Calculated properties

Task: estimate the DFT (r2SCAN) result for As_2O≡Ga• near Al2O3 on cation-terminated In0.5Ga0.5As(001) (0.5 Å into the In0.5Ga0.5As from interface 2, the lower cation-terminated (001) face of In0.5Ga0.5As against Al2O3, total charge 0, reaction: Ga-Cl + H2O → Ga-OH + HCl) (remark: one path at one site in one model; not checked against measurements).
Answer: EIS − [E(neutral passivated site) + E(H2O, gas)] 0.34 eV, transition-state energy relative to the isolated neutral passivated site and gas-phase H2O 1.99 eV and relative energy of the final state (zero = neutral passivated site alone + H2O gas) 1.95 eV